Computed values

a-SiO2 with an OH site density of 4.1 sites/nm², reaction O-H* + Hf(MeCp)2Me2 → O-Hf(MeCp)2Me* + CH4 (Hf(MeCp)2Me2 = dimethylbis(methylcyclopentadienyl)hafnium) at a full inhibitor layer of bis(dimethylamino)dimethylsilane (bound by SiMe2(NMe2)2 + H* → SiC4H12N* + C2H7N; 2.1 per nm²), in-plane cell area 1.45 nm² by r2SCAN+rVV10 (remark: not checked against measurements; one patch of a glass that a learned potential made; the slab has a lower form) -> transition-state energy (relative to the separated reactants) 0.65 eV, activation barrier (from the adsorbed state) 1.52 eV, shift of the transition-state energy by the inhibitor (inhibited less uninhibited surface, each at its best site) 1.17 eV, reaction energy (from the separated reactants to the adsorbed products) -0.97 eV, reaction energy (from the separated reactants to the separated products) -1.10 eV